{"compound": "clean ruthenium (0001) surface", "system": "reaction [C4H7O2]* + HfCp(NMe2)3 → NMe2* + [C4H7O2]Hf(C5H5)(NMe2)2* (HfCp(NMe2)3 = (cyclopentadienyl)tris(dimethylamido)hafnium) at a full inhibitor layer of butanoic acid (bound by nPrCOOH → C4H7O2* + ½ H2; 6.3 per nm²), less one molecule per cell,, surface cell area 1.57 nm², p = 10 Pa", "method": "transition-state theory on rev-vdW-DF2//r²SCAN+rVV10", "remark": "not checked against measurements; a structure isn't fully relaxed; a surface atom is drawn up, over an unknown barrier; from a constrained structure, not a true saddle; its electronic state is in doubt; with estimated vibrations", "lg(k/s⁻¹) for the reaction starting from the adsorbed state, 250 °C": -57.3}
{"compound": "amorphous TiO2 surface with an OH density of 4.1 nm⁻²", "system": "reaction Ru(tmm)(CO)3 → Ru(tmm)(CO)2* + CO (Ru(tmm)(CO)3 = tricarbonyl(trimethylenemethane)ruthenium) at a full inhibitor layer of acetic acid (bound by AcOH + OH* → C2H3O2* + H2O; 4.1 per nm²), less one molecule per cell,, surface cell area 1.46 nm², p = 10 Pa", "method": "transition-state theory on HSE06-D3(BJ)//r²SCAN+rVV10", "remark": "not checked against measurements; from a constrained structure, not a true saddle; one patch of a glass that a learned potential made; with estimated vibrations", "lg(k/s⁻¹) for the reaction starting from the adsorbed state, 250 °C": -4.5}
{"compound": "amorphous InGaZnO4 with 6.9 OH per nm²", "system": "reaction HfCl4 → HfCl4* (between the inhibitors) at a full inhibitor layer of (dimethylamino)trimethylsilane (bound by SiMe3(NMe2) + H* → SiC3H9* + C2H7N; 3.4 per nm²), less one molecule per cell,, 1.16 nm² cell, gas at 10 Pa", "method": "transition-state theory on rev-vdW-DF2//r²SCAN+rVV10", "remark": "not checked against measurements; from a constrained structure, not a true saddle; one patch of a glass that a learned potential made; the slab has a lower form; the top may be a constrained point on the way into the layer; with estimated vibrations", "lg(k/s⁻¹) for the reaction starting from the adsorbed state, 250 °C": 7.9}
{"compound": "amorphous Si3N4 with surface densities of 4.3 NH2 and 4.3 NH per nm²", "system": "reaction N-H* + Hf(MeCp)2Me2 → N-Hf(MeCp)2Me* + CH4 (Hf(MeCp)2Me2 = dimethylbis(methylcyclopentadienyl)hafnium) at a full inhibitor layer of acetic acid (bound by AcOH + NH2* → C2H3O2* + NH3; 4.3 per nm²), less one molecule per cell,, surface cell area 1.16 nm², p = 10 Pa", "method": "transition-state theory on ωB97M-V//r²SCAN+rVV10", "remark": "not checked against measurements; crowded by its periodic images; its edge-sharing tetrahedra may be unusually reactive; one patch of a glass that a learned potential made; the slab has a lower form; with estimated vibrations", "lg(k/s⁻¹) for the reaction starting from the adsorbed state, 250 °C": -7.0}
{"compound": "clean copper (111) surface", "system": "reaction Ru(EtCp)2 → Ru(EtCp)* + EtCp* (Ru(EtCp)2 = bis(ethylcyclopentadienyl)ruthenium) at a full inhibitor layer of pyrrole (bound by pyrrole → C4H4N* + ½ H2; 4.0 per nm²), surface cell area 1.48 nm², p = 10 Pa", "method": "transition-state theory on rev-vdW-DF2//r²SCAN+rVV10", "remark": "not checked against measurements; from a constrained structure, not a true saddle; the inhibitors move aside, over an unknown barrier; with estimated vibrations", "lg(k/s⁻¹) for the reaction starting from the adsorbed state, 250 °C": -24.0}
{"compound": "amorphous Al2O3 surface with an OH density of 7.2 nm⁻²", "system": "reaction FC6H4NH2 → C6H5FN* + H* (by N-H scission), surface cell area 1.11 nm², p = 10 Pa", "method": "transition-state theory on rev-vdW-DF2//r²SCAN+rVV10", "remark": "this method missed its lab check on sticking probabilities; one patch of a glass that a learned potential made; the slab has a lower form; with estimated vibrations", "lg(k/s⁻¹) for the reaction starting from the adsorbed state, 250 °C": 2.8}
{"compound": "disordered RuO2/Ru(0001) with 3.8 OH nm⁻², a stand-in for ruthenium's native oxide", "system": "reaction [C4H12NSi]* + Ru(tmm)(CO)3 → [C4H12NSi]Ru(tmm)(CO)2* + CO (Ru(tmm)(CO)3 = tricarbonyl(trimethylenemethane)ruthenium) at a full inhibitor layer of bis(dimethylamino)dimethylsilane (bound by SiMe2(NMe2)2 + H* → SiC4H12N* + C2H7N; 1.9 per nm²), less one molecule per cell,, surface cell area 1.57 nm², p = 10 Pa", "method": "transition-state theory on optB88-vdW//r²SCAN+rVV10", "remark": "not checked against measurements; an unconfirmed saddle; its electronic state is in doubt; one patch of a glass that a learned potential made; with estimated vibrations", "lg(k/s⁻¹) for the reaction starting from the adsorbed state, 250 °C": -6.3}
{"compound": "clean tungsten (110) surface", "system": "reaction MoO2Cl2 → MoO2Cl* + Cl* at a full inhibitor layer of acetylacetone (enol) (bound by Hacac → C5H7O2* + ½ H2; 2.7 per nm²), surface cell area 1.48 nm², p = 10 Pa", "method": "transition-state theory on rev-vdW-DF2//r²SCAN+rVV10", "remark": "not checked against measurements; from a constrained structure, not a true saddle; the top may be a constrained point on the way into the layer; with estimated vibrations", "lg(k/s⁻¹) for the reaction starting from the adsorbed state, 400 °C": 5.2}